DFT results

Within LAK on r2SCAN geometries, an O atom (bonded to 3 Ga; 3.09 Å from the defect) at an O vacancy (charge +2; the missing O was bonded to 3 Ga and 1 Zn; nearest metals Ga at 1.9 Å, Ga at 2.3 Å, Zn at 2.5 Å, Ga at 2.8 Å and Ga at 3.0 Å) in amorphous oxide of Ga and Zn in the atomic ratio 5:1 (remark: such values missed their lab check; a learned potential made the glass; includes a lasting rearrangement of the glass) is found to have a nuclear quadrupole coupling constant C_Q of ¹⁷O of 6.17 MHz.
Within BEEF-vdW on rescaled rev-vdW-DF2 geometries, subsurface nitrogen occupying an interstitial position in Mo(100) (nitrogen overlayer of 5.0 atoms/nm² (4 per cell), most loosely bound atom at its most stable interstitial site 2.15–4.3 Å deep, others left adsorbed) (remark: the same calculation in rev-vdW-DF2 missed its lab check on pure metals) is found to have a ΔE vs. N(ads) of 2.10 eV.
The reaction O(g) → O(surface) on initially bare 4H-SiC(11-20), after adsorbing 22.4 O per nm² (1.07 nm² cell) was studied in RPBE//r2SCAN+rVV10 (remark: r2SCAN+rVV10 missed its lab check on metals; a lower structure may exist; a rebuilt layer, which a real surface needn't reach), where its mean energy change of the reaction on going from zero to this coverage equals -5.95 eV.
Within HSE06 hybrid DFT, Al on Si's site next to Hf on Si's site in β-Si3N4 (P63/m) (charge 0, spin 1/2, about Cs symmetry, nucleus: Si with 4 N at 1.69 to 1.77 Å, 3.39 Å from the atom with the most spin, mean of 2 alike) (remark: the isotropic part lacks core polarization) is found to have a ²⁹Si HFC Axx (principal value of smallest magnitude) of 3.70 MHz, an intermediate-magnitude principal value of the ²⁹Si hyperfine tensor of 5.07 MHz and a largest-magnitude principal value of the ²⁹Si hyperfine tensor of 5.27 MHz.
Within HISS, W_Ga with added H near the a-SiO2/a-InGaZnO4 interface (0.3 angstroms inside the InGaZnO4 (amorphous) from interface 1) (remark: one site in one model; the passivant doesn't stay bonded at the defect; its depth differs with its charge; not checked against measurements) is found to have an Eb(H) at constant q = +3 (vs. free H atom, Eb > 0 means bound) of 3.97 eV, an Eb(H) at constant q = +2 (vs. free H atom, Eb > 0 means bound) of 3.65 eV and a binding energy with respect to atomic H (positive = exothermic binding) at EF = EC of amorphous InGaZnO4 of 2.88 eV.
Within r2SCAN meta-GGA, interstitial F at the metastable form of the coincidence interface of Al3Sc(111) with N-terminated wurtzite AlN(000-1) (interfacial solute density of one atom per 1.16 nm², 4:13 surface cells in coincidence at 13.9°, AlN side strained by 3.2% and 3.2%) (remark: not checked against measurements; an idealized interface, with no sites tried inside the AlN; the clean interface may be only metastable; the conductor would break within itself first; the fracture surfaces are metastable; includes a transfer of charge that parted faces wouldn't have) is found to have an energy to move a solute from an interstitial site in bulk Al3Sc to the AlN fracture surface (negative if bound) of -0.67 eV.
Within DD-RSH-CAM, Ru on Mg's site in MgZn7Se8 (F-43m) (an ordered alloy) (remark: less sure for a partly filled d or f shell; a charge may not be stable) is found to have a trap level Et − Ev (2+/+) of 0.58 eV, a trap depth Ec − Et (2+/+) of 2.62 eV, a trap level Et − Ev (+/0) of 0.78 eV and a trap depth Ec − Et (+/0) of 2.42 eV.
Within rev-vdW-DF2//r2SCAN+rVV10, the etch step Cl2(g) → Cl (held as an anion, near the surface but with no covalent bond to it) + Cl (on the site's neighbour Si), with the surface's Si-Si parted, and Si-H formed (the first reaction of Cl2 near the Si-Si chain bond of (*Si)(*SiH)2SiH) on (110) surface of silicon with every outermost atom terminated by a single hydrogen atom (periodic slab with a lateral area of 1.25 nm²) (remark: r2SCAN+rVV10 missed its lab check on barriers; a lower path may exist; another bond may react more easily; the path was followed in a higher electronic state) is found to have an Ea (from the adsorbed state) of 0.65 eV, an energy of the transition state with respect to the infinitely separated reactants of 0.43 eV, a reverse activation barrier of 0.32 eV and an overall Ea (max. rise from any state to a later state) of 0.65 eV.
The (H_i–Ti_Hf) defect complex in polar orthorhombic HfO2 (Pca21, No. 29) (charge +2, spin 1/2, about C1 symmetry, nucleus: O with 3 Hf at 2.06 to 2.17 Å, 2.77 Å from the atom with the most spin) was studied in HSE06 hybrid DFT (remark: the electron may be partly the host's own), where its isotropic hyperfine parameter a for ¹⁷O equals -3.91 MHz, its uniaxial hyperfine constant b of the oxygen-17 nucleus (A∥ = a + 2b) equals -4.23 MHz, its ¹⁷O CQ equals 1.12 MHz, its η equals 0.70, its N↑ − N↓ in the atom's Voronoi cell equals 0.023 electrons and its spin-up minus spin-down s occupation in the atom's PAW sphere equals 0.001 electrons.
P_Te in Bi3SbTe6 (R-3m, No. 166) (ordered alloy, 3-fold Bi-coordinated 6c site, mean host bond length 3.07 Å) was studied in DD-RSH-CAM (remark: this method missed its lab check), where its most positive thermodynamically stable charge state equals 0.00 e and its q_min (lowest stable charge state) equals -1 e.
A Ga atom (in C2H5Ga; bonded to C, and to 3 O of the surface) of the adsorbed product of the step O-H* + O-GaEt2* → (O)2GaEt* + C2H6 (earlier: GaEt3 binds at O-H and loses Et as C2H6) on a-InGaZnO4 functionalized with OH at 6.9 groups/nm² (adsorption density 0.86 nm⁻²) was studied in HSE06 ΔSCF on r2SCAN+rVV10 geometries (remark: not checked against measurements; one small patch, and a learned potential made the glass; the surface is metastable, as it has a lower form; the product may have lower forms), where its Ga 2p3/2 CLS relative to gas-phase GaEt3 reference (Ga bonded to 3 C) equals -0.58 eV.
Within r2SCAN on HSE06 geometries, the (V_O–Y_Zr) defect complex in ordered Hf0.5Zr0.5O2 (Pc, No. 7) (polar orthorhombic phase, Hf and Zr in alternate (001) planes, charge 0, spin 1/2, on the O site with 1 Hf and 2 Zr at a mean 2.11 Å, about C1 symmetry, nucleus: O with 2 Zr at 2.10 to 2.36 Å and 2 Hf at 2.17 to 2.20 Å, 2.2 Å from the atom with the most spin) (remark: in a test radical the isotropic part was over 25% off the all-electron value) is found to have an isotropic hyperfine parameter a for ¹⁷O of -15.8 MHz and a uniaxial hyperfine constant b of the oxygen-17 nucleus (A∥ = a + 2b) of -5.06 MHz.